DFT results

crystal, case, functional, remark, NQCC C_Q for Ga-71 [MHz], asymmetry parameter η of the electric field gradient tensor
"a-InGaZnO₄ (low density, 5.24 g/cc)", "Ga atom (bonded to 4 O at 1.80 to 1.89 Å) (the higher in coupling of 2 such), defect-free, quenched sample 2", r2SCAN, such values missed their lab check; a learned potential made the glass, 28.2, 0.67